Computed values

vacuum-separated HfO2 (001) slab containing 6 cation planes and constructed from the non-centrosymmetric orthorhombic structure (space group Pca2_1), c as the polar axis, negative surface decorated with H⁺ and positive surface with OH⁻, 1 of each per 1×2 cell of area 52 Å² / r²SCAN+rVV10 (remark: not checked against measurements; includes the effect of the field from its faces' net charge; rough, as the bare film leaves this phase) / energy change from the bare film (per pair of charges put on the faces, taking up H2O, negative if favorable) 0.099 eV
vacuum-separated Hf0.5Zr0.5O2 (001) slab containing 6 cation planes and constructed from the non-centrosymmetric orthorhombic structure (space group Pca2_1), polar along c, alternating Hf/Zr cation planes, 26 Å² surface cell with 1 O per face exchanged for 2 F each, faces named after the polarization direction as cut / r²SCAN+rVV10 (remark: not checked against measurements; the film left that phase as it relaxed, and what it became depends on the search; rough, as the bare film leaves this phase) / energy change from the bare film (per O replaced by 2 F, taking up HF and giving off H2O, negative if favorable) -2.817 eV
vacuum-separated ZrO2 (011) slab containing 4 cation planes and constructed from the non-centrosymmetric orthorhombic structure (space group Pca2_1), c as the polar axis, 1 O²⁻ taken from the negative surface and placed on the positive one per 1×2 cell of area 76 Å², polarity that of the as-cut slab / r²SCAN+rVV10 (remark: not checked against measurements; the film left that phase as it relaxed, and what it became depends on the search; rough, as the bare film leaves this phase) / energy change from the bare film (per pair of charges put on the faces, negative if favorable) 2.291 eV